## In2AlNAs2 [P3m1]
N12 results
volume per atom: 21.4 Å³ per atom

## LaSc<sub>2</sub>S<sub>3</sub> [P-3m1, #164]
r²SCAN results
volume per atom: 20.1 Å³ per atom